Simulation summary

Crystal  Symmetry  Case  Theory  Result
antiperovskite Y3TlC  Pm-3m  Ga substituting for Tl, 1 in 8  DFT-PBEsol  cell length a 4.855 Å; average distance from the dopant site to its 12 nearest neighbors 3.412 Å; change in average atomic volume -0.396 %
Ge₃C  #186  (10-10)-oriented surface, 6.2 Å film  DFT-PBEsol  mean nearest-neighbour distance 2.105 Å; film thickness measured between the outermost atomic centers 5.358 Å; min. internuclear distance 1.862 Å